Simulation summary

Within Boltzmann equation in r2SCAN+U, with In's mass set to 96, InMoB2O6 in No. 148 (temperature: 300, mass of: In, mass: 96.0) (remark: without scattering by spins) is found to have a b-axis lattice thermal conductivity κl at T = 300 K from Boltzmann transport theory in r2SCAN+U, with one element assigned a different mass of 23.80 W m⁻¹ K⁻¹ and a κL along c at 300 K (r2SCAN+U BTE, modified mass for one element) of 20.60 W m⁻¹ K⁻¹. Within r2SCAN meta-GGA, the AlAcO3 (210) surface in No. 221 is found to have an E_surf of 1.62 J/m2. In the lab, CaMnSi2O6 (C2/c) shows a density of 3.52 g/cm³ (johannsenite). Within r2SCAN+U, CaMnSi2O6 in C2/c is found to have a calculated density of 3.55 g/cc and a signed distance to the hull of all other phases (positive above) of 0 meV/atom. Within Boltzmann equation in r2SCAN, benitoite-type BaSi4O9 (temperature: 300) is found to have a directionally averaged lattice thermal conductivity κL at 300 K from the r2SCAN phonon BTE of 5.06 W m⁻¹ K⁻¹, a κ_lat along the lowest-conductivity axis (T = 300 K, r²SCAN) of 3.35 W m⁻¹ K⁻¹, a maximum-to-minimum directional phonon thermal conductivity ratio at 300 K from the r²SCAN functional of 2.5, an average frequency-normalised phonon broadening at 300 K at the r2SCAN level of 1.3 % and a fractional contribution of intermode tunnelling to κph at T = 300 K from the phonon Boltzmann equation in r2SCAN of 11.45 %. Hg2O in P3121 was studied in HSE06 with spin-orbit coupling, where its HSE06+SOC band gap equals 0.98 eV, its HSE06 spin-splitting energy ΔE at the VBM equals 1 meV, its spin splitting at the bottom of the conduction band with the HSE06 hybrid functional equals 0.000 meV, its linear spin-splitting coefficient at the conduction band minimum (HSE06) equals 0.12 eV Å, its Rashba character of the spin texture around the conduction band minimum in HSE06 equals 0.00 % and its uniaxial spin fraction at the CB edge (HSE06) equals 98 %. B4As3P in P-4m2 was studied in HSE06 hybrid DFT, where its computed band gap Eg equals 1.62 eV. RaTe in No. 225 was studied in r2SCAN+rVV10, where its compression modulus equals 30 GPa. Within r2SCAN meta-GGA, the Zr4Si7 (111) surface in No. 115 is found to have an E_surf of 1.71 J/m2. Within HSE06 hybrid DFT, AuCuAgY3Te6 in No. 143 is found to have a magnetic moment of 0.00 μ_B/atom. Within r2SCAN meta-GGA, NbPbSr2O6 in No. 14 is found to have a calculated density of 6.54 g/cc, a signed distance to the hull of all other phases (positive above) of 75 meV/atom, a cohesion energy of 5.61 eV atom⁻¹ and a N(EF) of 0.21 per eV per atom. Hf2Ir5AlB2 in P4/mbm was studied in DFT (PBEsol), where its mean atomic volume equals 13.4 Å^3/atom. Within DFT (PBEsol), IrLa2B2 in No. 71 is found to have a ΔHf of -0.17 eV atom⁻¹. the PbMg2N (01-12) surface in No. 166 was studied in r2SCAN meta-GGA, where its E_surf equals 0.68 J/m2. rhombohedral CsGeCl3 in No. 160 was studied in r2SCAN+rVV10, where its mean atomic volume equals 30.8 Å^3/atom. TcV in No. 221 was studied in r2SCAN meta-GGA, where its average interband ε2 from 800 to 2500 nm equals 63.6, its ⟨σ_abs⟩/V over the 700–1350 nm band for a small sphere in H₂O equals 3.8 μm² per μm³ and its ⟨σ_abs⟩/V over the 400–700 nm band for a small sphere in H₂O equals 7.3 μm² per μm³. ZnGaAlGeN4 in Pc was studied in Boltzmann transport with scattering in proportion to the density of states (r2SCAN's bands fitted to HSE06's, with spin-orbit coupling), where its thermoelectric power for 10²¹ holes/cm³ at 600 K assuming a relaxation time inversely proportional to the density of states equals 94 uV/K. Ni3InGa2 in P6/mmm was studied in r2SCAN meta-GGA, where its calculated density equals 8.06 g/cc, its cohesion energy equals 4.02 eV atom⁻¹ and its N(EF) equals 0.442 per eV per atom. Within HSE06 hybrid DFT, NbMnYO6 in No. 8 is found to have a computed minimum direct band gap of 2.70 eV and a computed band gap including spin-orbit coupling of 2.70 eV. the GeTe3 (001) surface in No. 123 was studied in r2SCAN+rVV10 (remark: perhaps lowered by a distortion), where its E_surf equals 0.28 J/m2. YCa2 in No. 164 was studied in r2SCAN meta-GGA, where its mean atomic volume equals 39.3 Å^3/atom. ZnCoS2 in R3m was studied in r2SCAN+rVV10, where its mean atomic volume equals 18.6 Å^3/atom. Within r2SCAN+rVV10, ErSi in Pnma is found to have a compression modulus of 102 GPa. Within r2SCAN meta-GGA, Zr2BAs in No. 194 is found to have a mean atomic volume of 17.6 Å^3/atom. Sn3Se2S in No. 62 was studied in r2SCAN+rVV10, where its ΔHf equals -0.49 eV atom⁻¹.